DFT results

Ni2PdSi4 (#166) was studied in r2SCAN meta-GGA, where its ΔHf equals -0.42 eV per atom.
Within HSE06 hybrid DFT, monoclinic NiMnLa2O6 is found to have a largest local magnetic moment (spin contribution) of 2.822 μB. When NiMnLa2O6 (double perovskite) is measured, the ordered moment is 3 μB (ceramic, for Mn, neutron diffraction).
Within GFN1-xTB (tight binding), a neutral Pt-on-S antisite (next to 3 Nb) in PtNb2S4Se2 (C2/m) (27-atom cell) is found to have a DOS within ~0.4 eV of EF of 0.513 states/eV per atom.
Au4LaSb (#216) was studied in r2SCAN meta-GGA (remark: doubtful), where its DOS within ~0.4 eV of EF equals 0.312 states/eV per atom.
BaEuH2Cl2 (Imma) was studied in HSE06 hybrid DFT, where its magnetization M equals 1.17 μB per atom.
A (110) thin film of BiCuCa (about 9 Å thick, with Ba for the outermost Ca) was studied in MS0, where its DOS within ~0.2 eV of EF equals 0.194 states/eV per atom.
Within HSE06 hybrid DFT, the (0 1 0) face of Ag2Te2S (#12) (8.5 Å film) is found to have a work function φ of 5.26 eV.
Within r2SCAN meta-GGA, the (0 0 1) face of SnNiBa (#198) (3.4 Å film) is found to have an average nearest-neighbor distance ⟨dNN⟩ of 2.608 Å, a vertical distance between the film's topmost and bottommost nuclei of 1.951 Å and a minimum nearest-neighbour distance of 2.433 Å.
Within r2SCAN meta-GGA, the (1 0 0) face of CrHfN (#129) (9.3 Å film) (remark: doubtful) is found to have a work function φ of 3.98 eV.
The (11-20) face of FeNi3 (#166) (7.4 Å film) was studied in PET-OMat-S (machine-learned potential), where its surface energy per unit area equals 2.40 J/m2.
Within r2SCAN+D3(BJ), a sheet of TaGeTe4 (Cmc21) (2 layers) is found to have a DOS within ~0.2 eV of EF of 0.408 states/eV per atom.
Within HSE06 hybrid DFT, the (1 1 1) face of CmO2 (#225) (9.3 Å film) (remark: doubtful) is found to have a DOS within ~0.2 eV of EF of 0.187 states/eV per atom and a spin polarization near EF of 100 %.
Within HSE06 hybrid DFT, the (1 0 1) face of Al4Zn4Mg5 (#87) (7.6 Å film) (remark: doubtful: it includes the strain energy of another functional's geometry) is found to have a surface energy per unit area of 0.81 J/m2.
Within r2SCAN meta-GGA, a neutral Ge-on-Mn antisite (next to 3 Al, 2 Ge and 7 Mn) in Mn4AlGe (Pmc21) (24-atom cell) is found to have an average outward breathing displacement of the defect's nearest neighbours of 0.011 Å and a max. displacement of host atoms of 0.241 Å.
The (1 1 0) face of Mn2VNb (#123) (4.1 Å film) was studied in r2SCAN meta-GGA (remark: doubtful), where its surface energy per unit area equals 2.07 J/m2.
Al2Ga2PAs3 (#25) was studied in PET-OMat-S (machine-learned potential), where its K0 equals 67 GPa.
Within DFT-LDA, CoTiSi4 (#166) is found to have a DOS within ~0.2 eV of EF of 0.319 states/eV per atom.
Within HSE06 hybrid DFT, the (10-10) surface of Y3CuAl3Ge2 (P-62m) (18.1 Å film) (remark: doubtful: it includes the strain energy of another functional's geometry) is found to have a surface energy per unit area of 1.16 J/m2.
Within r2SCAN+rVV10, a 2D sheet of GeSbTe3 (#160) (1 layer) (remark: doubtful) is found to have a work function φ of 4.95 eV.
Within MACE-MPA-0 (machine-learned potential), PtSbSe (Pmn21) is found to have an atomic volume of 22.6 Å3/atom.
Within r2SCAN+SOC, V_{Sr}^{0} (5-fold site) in SnIn5Sr3Ba2 (#187) (33-atom cell) is found to have a DOS within ~0.4 eV of EF of 0.453 states/eV per atom.
Within GGA-PBEsol, In4Pd8Ti6ZrHfSb4 (#5) is found to have an atomic volume of 19.6 Å3/atom.
Within MS0, a (010) thin film of CuAl (about 8 Å thick (on the ordered crystal's own axes), with Ti for the outermost Al) is found to have a work function φ of 4.51 eV.
Within MS1, GdBaO2 (#166) is found to have a DOS within ~0.2 eV of EF of 0.300 states/eV per atom, an average electron speed at the Fermi level of 6.206 10⁵ m/s, a spin polarization near EF of -10.11 % and a largest local magnetic moment (spin contribution) of 6.837 μB.
Within r2SCAN meta-GGA, FeYGe (#139) (remark: doubtful: it relaxed to a cell whose proportions differ from the given one's by over 8%) is found to have a DOS within ~0.4 eV of EF of 0.608 states/eV per atom, a spin polarization near EF of -38.53 % and a largest local magnetic moment (spin contribution) of 2.826 μB.
Within TASK, Ga_{Au} in AuHf4GeN2 (#187) (1 in 4) (remark: doubtful) is found to have a DOS within ~0.4 eV of EF of 0.328 states/eV per atom.
The (0 0 1) face of NbTa4C5 (#87) (8.9 Å film) was studied in HSE12s, where its calculated E_gap equals 0.00 eV.
Within MGGAC, the (1 1 0) face of MgSrGe3 (#63) (8.5 Å film) is found to have a work function φ of 2.90 eV.
Within GGA-PBEsol, the (010) surface of SnS (P212121) (14.8 Å film) is found to have a conduction band minimum below the vacuum level of 4.10 eV. As measured, SnS (Pnma) has an electron affinity of 3.65 eV (single crystal, 300 K, XPS and IPES).
A (100) thin film of Al2Ti2Hf (about 7 Å thick (on the ordered crystal's own axes), with Mg for the outermost Al) was studied in GGA-PBEsol (remark: doubtful), where its magnetization M equals 0.11 μB per atom.
Ta2ZrGe6 (#21) was studied in TPSS, where its DOS within ~0.4 eV of EF equals 0.279 states/eV per atom.
Within SG4, In2ZnCu2Se2S3 (#8) (remark: doubtful: it includes the strain energy of another functional's geometry) is found to have a ΔHf of -0.45 eV per atom.